{"compound": "thermal Cu(hfac)2/Si2H6 ALD process for Cu on Cu(111)", "system": "doses: 10 Pa for 2 s then 100 Pa for 10 s, with 5 s purges, hfac: hexafluoroacetylacetonate", "method": "a mean-field microkinetic model on rev-vdW-DF2 (worse than guessing on published processes)", "remark": "this model missed its lab check; the precursor already loosens a ligand as it lands; the model has no sink for the precursor's carbon, so any that stays limits growth; no growth of Cu, with solid C favoured; that may be false, as this functional puts deposition too far uphill", "net Cu growth per cycle (100 °C) [atoms/nm²]": 0.00, "net Cu growth per cycle (200 °C) [atoms/nm²]": 0.00, "net Cu growth per cycle (300 °C) [atoms/nm²]": 0.00, "net Cu growth per cycle (400 °C) [atoms/nm²]": 0.00}
{"compound": "ZnInGaO4", "space_group": "R3m", "system": "chromium substitutional on indium (Cr_In), chemically ordered model, uncharged defects at 1E20/cm³, 3 unpaired e⁻ per defect", "method": "PBEsol (partly with r2SCAN force constants) + T-matrix and Boltzmann transport", "remark": "the same calculation in r2SCAN missed its lab check; leaves out scattering by the defect's spin or reorientation; the real, disordered material conducts heat much less well", "mean phonon-defect scattering rate from the force-constant change alone (0.5 THz) [ns⁻¹]": 0.0029, "mean phonon-defect scattering rate from the force-constant change alone (1 THz) [ns⁻¹]": 0.046, "mean phonon-defect scattering rate from the force-constant change alone (1.5 THz) [ns⁻¹]": 0.26, "mean phonon-defect scattering rate from the force-constant change alone (3 THz) [ns⁻¹]": 14}
{"compound": "Si(GeH3)3-H cluster modelling SiGe, with its Si-H bond oxidized by H2O2 + HF in aqueous solution", "system": "3 more explicit waters, c(etchant) = 1 mol/L, etchant preassembled, oxidation in one step", "method": "r2SCAN-D4/SMD//B3LYP-D4", "remark": "this method missed its lab check; the change with temperature is unreliable", "log10 of the Eyring rate per bond in s⁻¹ (80 °C, 1 mol/L of preassociated etchant)": -3.8}
{"compound": "Ag", "space_group": "Fm-3m", "system": "under (110)[001] shear, all other stress components relaxed", "method": "r2SCAN meta-GGA", "remark": "past the first instability in r2SCAN", "lowest phonon frequency (over a small supercell's wavevectors without the translations, negative if imaginary, at 17.5% shear strain) [THz]": -0.06, "lowest phonon frequency (over a small supercell's wavevectors without the translations, negative if imaginary, at 21% shear strain) [THz]": -0.92}